1. calcium magnesium sulfide (Ca<sub>2</sub>MgS<sub>3</sub>) [No. 164]: SCAN+rVV10 harmonic mean of the directional hole effective masses 0.553 m0
2. cesium lead bismuth chloride (CsPbBiCl<sub>6</sub>) [No. 149]: HSE computed energy gap 4.46 eV
3. Gd3GaO [Pm-3m], -3.6% uniaxial strain along [001]: r²SCAN (remark: not the ground state) density of states within about 0.2 eV of the Fermi energy 0.530 states/eV per atom, spin polarization near the Fermi level 22.19 %, largest on-site spin moment 7.124 μB, strain-induced change in total energy 10.57 meV/atom, tension-positive uniaxial stress -4.650 GPa
4. intermetallic BaAuGa<sub>3</sub> [No. 107]: HSE cell volume per atom 22.8 Å³ per atom